DFT results

crystal	space group	method	remark	E_f [eV/atom]
NbIrNiAl	#131	PBEsol	-	-0.5
LuAuOS	Cmme	BLYP	doubtful: it includes the strain energy of another functional's geometry	-1.8